{"formula": "Ru(0001) with 1.0 F per nm² on its terrace", "case": "etch step *RuF + *F → RuF2(g) (the Ru is an adatom, and takes F from the terrace), 1.01 nm² cell", "xc": "r²SCAN+rVV10", "remark": "not checked against measurements; the open-shell product is less sure", "reaction energy (to the separated products) [eV]": 4.26, "desorption energy of the gaseous product [eV]": 3.90}